| Formula | Symmetry | Case | Functional | Remark | Result |
|---|---|---|---|---|---|
| monoclinic ZrO2 | P21/c | Cl on O's site next to interstitial F, charge +2, on the O site with 3 Zr at 2.05 to 2.16 Å, atom: F with 3 Zr at 2.21 to 2.38 Å, 5 O at 2.42 to 2.66 Å and 1 Cl at 2.53 Å, part of the defect | r²SCAN | - | ground-state Bader charge of F -0.81 e |
| low-density amorphous structure of InGaZnO<sub>4</sub> at 5.53 grams per cubic centimetre | - | O atom (bonded to 3 In and 1 Ga; 3.65 Å from the defect) at an O vacancy (charge 0; the missing O was bonded to 3 In and 1 Ga; nearest metals In at 1.5 Å, Ga at 1.8 Å, In at 2.6 Å, In at 2.7 Å and Ga at 3.2 Å) | r²SCAN | such values missed their lab check; a learned potential made the glass; includes a lasting rearrangement of the glass | ¹⁷O C_Q 1.40 MHz; η<sub>Q</sub> 0.54 |
| gas-phase reaction Rh(EtCp)(cod) → Rh(EtCp) + cod | - | cod: 1,5-cyclooctadiene | ωB97M(2)//PBE0-D3(BJ) | not checked against measurements | Δ<sub>r</sub>H(298 K) 405.5 kJ/mol |
| bimolecular gas-phase exchange MoF<sub>6</sub> + AlH<sub>3</sub> → MoHF<sub>5</sub> + AlH<sub>2</sub>F | - | - | PBE0-D3(BJ)//ωB97X-D3(BJ) | not checked against measurements | Δ<sub>r</sub>H(298 K) -68.1 kJ/mol |